Calculated properties

* A15 V3Pd: PBEsol lattice constant a 4.750 Å, density 8.032 g/cm³, mean distance to the nearest neighbour 2.445 Å, mean distance from V to its 14 nearest neighbours 2.760 Å [measured: a = 4.816 Å (Cr3Si type)]